* InGa$_{3}$As$_{4}$ (Pm): r²SCAN calculated band gap E$_{g}$ 0.44 eV; vs measured: In0.25Ga0.75As (alloy, F-43m): band gap 1.18 eV (film, strained on GaAs, optical measurement)